DFT results

[PET-OMat-S (machine-learned potential)] 2H-tungsten ditelluride, Cl-for-Te substitution, 1 in 16 (remark: doubtful: it includes the strain energy of another functional's geometry): energy of substitution = 0.16 eV